First-principles data

WAlO4 [Cmmm], -4.5% uniaxial strain along [001], other dimensions held
functional: DFT (PBEsol)
remark: without LO-TO splitting
maximum zone-center phonon frequency (no LO-TO splitting): 910 cm⁻¹

Mg2Al2Te4Se [P-3m1]
functional: HSE06+D3
remark: without LO-TO splitting
maximum zone-center phonon frequency (no LO-TO splitting): 420 cm⁻¹